First-principles data

Formula  Case  Method  Remark  Result
aqueous equilibrium [MoO3(C2H3O2)]⁻ + C2H4O2 ⇌ [MoO3(C2H3O2)(C2H4O2)]⁻  ligand, in any protonation state: acetate  ωB97M-V/SMD//B3LYP-D4 with no outer waters  not checked against measurements, and ωB97M-V/SMD's mean absolute error on binding constants is 8.1 log units  log10 of the equilibrium constant at 25 °C -1.1; standard Gibbs energy of reaction at 25 °C 6.4 kJ/mol
aqueous equilibrium [Ti(OH)4(H2O)2] + H3P2O7⁻ + H⁺ ⇌ [TiO(H2P2O7)(H2O)3] + 2 H2O  ligand, in any protonation state: pyrophosphate  PBE0-D3(BJ)/SMD//B3LYP-D4 with 12 explicit outer waters  not checked against measurements, and ωB97M-V/SMD's mean absolute error on binding constants is 1.8 log units; a species often fell apart among outer waters  log10 of the equilibrium constant at 25 °C 11.6